Calculated properties

| compound | system | theory | remark | effective correlation energy U [eV] |
|---|---|---|---|---|
| oxygen interstitial in low-density a-InGaZnO4 with a density of 5.24 g cm⁻³ | site that at defect charge 0 hosts a peroxo group, with two O–In bonds of 2.15 and 2.43 Å from one O and two of 2.15 and 2.23 Å from the other | DD-PBE0 | a learned potential made the glass; not checked against measurements, and a related check on crystals missed; a single hole may be bound too weakly; one site in one model; includes a lasting rearrangement of the glass | -1.01 |